Ti2V3Mo4 in P-3m1 | DFT (r2SCAN) | plasma energy: 4.51 eV | root-mean-square Fermi velocity: 3.32 ×10⁵ m/s | product of resistivity and mean free path: 9.04 ×10⁻¹⁶ Ω m² | minimum unscreened plasma frequency: 4.46 eV | maximum plasma frequency: 4.59 eV | resistivity × MFP along the best axis: 8.87 ×10⁻¹⁶ Ω m²
BaCu2InSe4 in I-42m | r²SCAN+rVV10 | plasma energy: 2.03 eV | root-mean-square Fermi velocity: 2.69 ×10⁵ m/s | product of resistivity and mean free path: 36.6 ×10⁻¹⁶ Ω m² | minimum unscreened plasma frequency: 1.12 eV | maximum plasma frequency: 2.36 eV | resistivity × MFP along the best axis: 27.8 ×10⁻¹⁶ Ω m²
monoclinic Mg8NiZn2 intermetallic in C2/m | DFT (r2SCAN) | plasma energy: 6.02 eV | root-mean-square Fermi velocity: 9.23 ×10⁵ m/s | product of resistivity and mean free path: 13.0 ×10⁻¹⁶ Ω m² | minimum unscreened plasma frequency: 5.59 eV | maximum plasma frequency: 6.36 eV | resistivity × MFP along the best axis: 11.5 ×10⁻¹⁶ Ω m²
hexagonal Sc3IrPd2Al3 intermetallic in P-62m | DFT (r2SCAN) | plasma energy: 3.28 eV | root-mean-square Fermi velocity: 3.44 ×10⁵ m/s | product of resistivity and mean free path: 17.1 ×10⁻¹⁶ Ω m² | minimum unscreened plasma frequency: 2.61 eV | maximum plasma frequency: 4.32 eV | resistivity × MFP along the best axis: 9.14 ×10⁻¹⁶ Ω m²
orthorhombic Ag3Zn2Ga intermetallic in Cmcm | DFT (r2SCAN) | plasma energy: 6.04 eV | root-mean-square Fermi velocity: 9.37 ×10⁵ m/s | product of resistivity and mean free path: 13.8 ×10⁻¹⁶ Ω m² | minimum unscreened plasma frequency: 5.81 eV | maximum plasma frequency: 6.22 eV | resistivity × MFP along the best axis: 12.7 ×10⁻¹⁶ Ω m²
monoclinic scandium hafnium nitride (ScHf5N3) in C2/m | DFT (r2SCAN) | plasma energy: 2.89 eV | root-mean-square Fermi velocity: 3.64 ×10⁵ m/s | product of resistivity and mean free path: 23.0 ×10⁻¹⁶ Ω m² | minimum unscreened plasma frequency: 2.42 eV | maximum plasma frequency: 3.54 eV | resistivity × MFP along the best axis: 15.6 ×10⁻¹⁶ Ω m²
hexagonal PdAu6In intermetallic in P-6m2 | DFT (r2SCAN) | plasma energy: 6.70 eV | root-mean-square Fermi velocity: 9.89 ×10⁵ m/s | product of resistivity and mean free path: 11.2 ×10⁻¹⁶ Ω m² | minimum unscreened plasma frequency: 6.46 eV | maximum plasma frequency: 7.15 eV | resistivity × MFP along the best axis: 10.3 ×10⁻¹⁶ Ω m²
tetragonal AgAu4Zn15 intermetallic in P4/mmm | DFT (r2SCAN) | plasma energy: 8.13 eV | root-mean-square Fermi velocity: 12.8 ×10⁵ m/s | product of resistivity and mean free path: 10.1 ×10⁻¹⁶ Ω m² | minimum unscreened plasma frequency: 7.93 eV | maximum plasma frequency: 8.23 eV | resistivity × MFP along the best axis: 9.82 ×10⁻¹⁶ Ω m²
tetragonal LaNiAl6 intermetallic in P4/mmm | DFT (r2SCAN) | plasma energy: 4.21 eV | root-mean-square Fermi velocity: 7.83 ×10⁵ m/s | product of resistivity and mean free path: 23.2 ×10⁻¹⁶ Ω m² | minimum unscreened plasma frequency: 3.59 eV | maximum plasma frequency: 4.49 eV | resistivity × MFP along the best axis: 21.6 ×10⁻¹⁶ Ω m²
orthorhombic Ca2Cu3Zn4 intermetallic in Fmmm | DFT (r2SCAN) | plasma energy: 5.23 eV | root-mean-square Fermi velocity: 6.74 ×10⁵ m/s | product of resistivity and mean free path: 12.9 ×10⁻¹⁶ Ω m² | minimum unscreened plasma frequency: 5.06 eV | maximum plasma frequency: 5.39 eV | resistivity × MFP along the best axis: 12.5 ×10⁻¹⁶ Ω m²
tetragonal strontium ruthenium rhodium phosphide (SrRuRhP2) in I-4m2 | DFT (r2SCAN) | plasma energy: 3.61 eV | root-mean-square Fermi velocity: 5.50 ×10⁵ m/s | product of resistivity and mean free path: 22.3 ×10⁻¹⁶ Ω m² | minimum unscreened plasma frequency: 2.22 eV | maximum plasma frequency: 4.14 eV | resistivity × MFP along the best axis: 17.5 ×10⁻¹⁶ Ω m²
DyMn2 in Cmcm | DFT (r2SCAN) | plasma energy: 2.34 eV | root-mean-square Fermi velocity: 2.26 ×10⁵ m/s | product of resistivity and mean free path: 21.7 ×10⁻¹⁶ Ω m² | minimum unscreened plasma frequency: 1.82 eV | maximum plasma frequency: 3.00 eV | resistivity × MFP along the best axis: 13.9 ×10⁻¹⁶ Ω m²
orthorhombic Y5ScAg6 intermetallic in Cmmm | DFT (r2SCAN) | plasma energy: 4.47 eV | root-mean-square Fermi velocity: 5.50 ×10⁵ m/s | product of resistivity and mean free path: 14.2 ×10⁻¹⁶ Ω m² | minimum unscreened plasma frequency: 4.42 eV | maximum plasma frequency: 4.55 eV | resistivity × MFP along the best axis: 13.7 ×10⁻¹⁶ Ω m²
monoclinic Zr3CoGa intermetallic in C2/m | DFT (r2SCAN) | plasma energy: 2.09 eV | root-mean-square Fermi velocity: 1.87 ×10⁵ m/s | product of resistivity and mean free path: 23.5 ×10⁻¹⁶ Ω m² | minimum unscreened plasma frequency: 2.00 eV | maximum plasma frequency: 2.13 eV | resistivity × MFP along the best axis: 22.4 ×10⁻¹⁶ Ω m²
tetragonal Ta2Nb5Sn intermetallic in I4/mmm | DFT (r2SCAN) | plasma energy: 4.10 eV | root-mean-square Fermi velocity: 3.32 ×10⁵ m/s | product of resistivity and mean free path: 10.3 ×10⁻¹⁶ Ω m² | minimum unscreened plasma frequency: 3.53 eV | maximum plasma frequency: 4.36 eV | resistivity × MFP along the best axis: 9.37 ×10⁻¹⁶ Ω m²
monoclinic Ca2Ru2BP2 in C2/m | DFT (r2SCAN) | plasma energy: 3.68 eV | root-mean-square Fermi velocity: 5.68 ×10⁵ m/s | product of resistivity and mean free path: 21.2 ×10⁻¹⁶ Ω m² | minimum unscreened plasma frequency: 1.55 eV | maximum plasma frequency: 5.60 eV | resistivity × MFP along the best axis: 9.18 ×10⁻¹⁶ Ω m²